Computed values

r2SCAN run on a-La₀.₆₅Si₀.₂₂Al₀.₁₃Ox (remark: a learned potential made the glass) finished: formation energy = -3.471 eV/atom
r2SCAN run on a-Al₀.₄₀₅Y₀.₂₆Si₀.₁₈₅Ta₀.₁₅Ox (remark: a learned potential made the glass) finished: formation energy = -3.238 eV/atom
r2SCAN run on a-Si₀.₃₅Mg₀.₂₉Ta₀.₂₄Al₀.₁₂Ox (remark: a learned potential made the glass) finished: formation energy = -2.954 eV/atom
r²SCAN+D3 run on a-As₀.₅₄S₀.₄₆ (remark: a learned potential made the glass) finished: formation energy = -0.0223 eV/atom
r²SCAN+D3 run on amorphous germanium-silicon-sulfur (40 at.% Ge, 20 at.% Si and 40 at.% S) (remark: a learned potential made the glass) finished: formation energy = -0.169 eV/atom
r²SCAN+D3 run on a-Se₀.₇₂Sb₀.₁₄Si₀.₁₄ (remark: a learned potential made the glass) finished: formation energy = -0.209 eV/atom
r²SCAN+D3 run on a-S₀.₇₁Ge₀.₁₈Ga₀.₁₁ (remark: a learned potential made the glass) finished: formation energy = -0.296 eV/atom
r²SCAN+D3 run on a-As₀.₄₄Te₀.₄₁Ge₀.₁₅ (remark: a learned potential made the glass) finished: formation energy = 0.0898 eV/atom
r²SCAN+D3 run on a-S₀.₇₁As₀.₂₉ (remark: a learned potential made the glass) finished: formation energy = -0.0185 eV/atom
r2SCAN run on a-Al₀.₄₀₅La₀.₃₆Si₀.₁₆₅Ti₀.₀₇Ox (remark: a learned potential made the glass) finished: formation energy = -3.346 eV/atom
r2SCAN run on a-Al₀.₅₆Si₀.₂₆Y₀.₁₈Ox (remark: a learned potential made the glass) finished: formation energy = -3.184 eV/atom
r2SCAN run on a-Al₀.₄₀₅Y₀.₃₆Si₀.₁₂₅La₀.₁₁Ox (remark: a learned potential made the glass) finished: formation energy = -3.421 eV/atom
r2SCAN run on amorphous silicon tantalum titanium oxynitride (Si₀.₄₅Ta₀.₄₅Ti₀.₁O₁.₂₅₅N₀.₆₄₇) (remark: a learned potential made the glass) finished: formation energy = -2.222 eV/atom
r2SCAN run on amorphous Mg41Al35Ta17Si7 oxide (remark: a learned potential made the glass) finished: formation energy = -2.991 eV/atom
r2SCAN run on amorphous Ta44Al36La20 oxide (remark: a learned potential made the glass) finished: formation energy = -3.194 eV/atom
r²SCAN+D3 run on amorphous Ga15S85 (remark: a learned potential made the glass) finished: formation energy = -0.150 eV/atom
r2SCAN run on amorphous Si95Mg5 oxide (remark: a learned potential made the glass) finished: formation energy = -2.908 eV/atom
r²SCAN+D3 run on amorphous arsenic-tellurium-selenium (60 at.% As, 20 at.% Te and 20 at.% Se) (remark: a learned potential made the glass) finished: formation energy = 0.0729 eV/atom
r²SCAN+D3 run on amorphous Ge30S70 (remark: a learned potential made the glass) finished: formation energy = -0.249 eV/atom
r2SCAN run on a-Si₀.₄₂₅Al₀.₄₀₅La₀.₁₇Ox (remark: a learned potential made the glass) finished: formation energy = -3.146 eV/atom
r²SCAN+D3 run on a-S₀.₆₂Sb₀.₂₂Ge₀.₀₉Ga₀.₀₇ (remark: a learned potential made the glass) finished: formation energy = -0.334 eV/atom
r2SCAN run on a-Al₀.₄₇Sc₀.₂₉Ta₀.₂₄Ox (remark: a learned potential made the glass) finished: formation energy = -3.238 eV/atom
r2SCAN run on amorphous Si oxynitride with 5% N (remark: a learned potential made the glass) finished: formation energy = -2.79 eV/atom
r²SCAN+D3 run on a-S₀.₇₃Si₀.₂Ge₀.₀₇ (remark: a learned potential made the glass) finished: formation energy = -0.445 eV/atom
r2SCAN run on amorphous Si49Al31La20 oxide (remark: a learned potential made the glass) finished: formation energy = -3.143 eV/atom
r²SCAN+D3 run on amorphous As40Ga10Se50 (remark: a learned potential made the glass) finished: formation energy = -0.138 eV/atom
r2SCAN run on amorphous silicon oxynitride (SiO₁.₄₅₅N₀.₃₆₄) (remark: a learned potential made the glass) finished: formation energy = -2.458 eV/atom
r2SCAN run on a-Mg₀.₆₅Al₀.₃₅Ox (remark: a learned potential made the glass) finished: formation energy = -2.904 eV/atom
r2SCAN run on a-Ta₀.₃₇Al₀.₃₅La₀.₂₈Ox (remark: a learned potential made the glass) finished: formation energy = -3.262 eV/atom
r2SCAN run on a-Mg₀.₅₉Al₀.₃₅Sc₀.₀₆Ox (remark: a learned potential made the glass) finished: formation energy = -2.954 eV/atom
r²SCAN+D3 run on amorphous Ge18Te45.9S36.1 (remark: a learned potential made the glass) finished: formation energy = -0.0800 eV/atom
r²SCAN+D3 run on amorphous Ge29As16Ga15S40 (remark: a learned potential made the glass) finished: formation energy = -0.259 eV/atom